## Cu (111), bare, reaction HfCp(NMe2)3 → C11H22HfN3* + H* (by C-H scission; HfCp(NMe2)3 = (cyclopentadienyl)tris(dimethylamido)hafnium) at a full inhibitor layer of hexafluoroacetylacetone (enol) (bound by Hhfac → C5HO2F6* + ½ H2; 2.7 per nm²), less one molecule per cell,, in-plane cell area 1.48 nm²
r2SCAN+rVV10 results
remark: an unconfirmed saddle; the inhibitors move aside, over an unknown barrier
net Bader charge of the reacting Cu atom at the TS: 0.07 e
net Bader charge of the reacting C atom at the TS: 0.58 e
net Bader charge of the reacting H atom at the TS: -0.21 e